r2SCAN meta-GGA run on Ni₉GaAs₂ [P4/mmm] finished: states at the Fermi level per eV per atom of its element (Ni 3d) = 0.51, states at the Fermi level per eV per atom of its element (Ga 4s) = 0.009, states at the Fermi level per eV per atom of its element (Ga 4p) = 0.091, states at the Fermi level per eV per atom of its element (As 4s) = 0.013, states at the Fermi level per eV per atom of its element (As 4p) = 0.29